Computed values

Q: What does r2SCAN+rVV10//rev-vdW-DF2 give for the reaction CHCHCCH(O)CH2CH2CCH* → CHCHCCH(O)CH2CH2CC* + H* on Rh(100) (remark: the same calculation in rev-vdW-DF2 missed its lab check)?
A: The ETS − EIS, with the adsorbed reactant as initial state is 0.68 eV.